Task: estimate the r²SCAN + SOC result for Ge7Si25 (P1) (remark: The undoped crystal's own electrons and holes change the coefficient by 10 μV/K or more up to 10¹⁸ per cm³ at 600 K and up to 10¹⁹ at 900 K, and the second set's often at heavier doping and lower temperature too. Those values hang on the gap, and on giving electrons and holes the same relaxation time. r2SCAN usually makes a gap too narrow. HSE06 gives these bands a gap of 1.03 eV).
Answer: intrinsic Seebeck coefficient along the direction of highest electrical conductivity at 300 K 355 μV/K, thermopower S at 300 K (undoped, direction of second-highest electrical conductivity) -182 μV/K, thermopower S at 600 K (undoped, direction of second-highest electrical conductivity) -50 μV/K and thermopower S at 900 K (undoped, direction of second-highest electrical conductivity) 2 μV/K

Task: estimate the r²SCAN + SOC result for D024 ZrPt3 (remark: The undoped crystal's own electrons and holes change the coefficient by 10 μV/K or more up to 10²⁰ per cm³ at 300 K, up to 10²¹ at 600 K and up to 10²¹ at 900 K, and the second set's often at heavier doping and lower temperature too. Those values, of which some even have their sign reversed, hang on the overlap, and on giving electrons and holes the same relaxation time).
Answer: Seebeck coefficient S of the undoped material at 600 K -5 μV/K and Seebeck coefficient S of the undoped material at 900 K 2 μV/K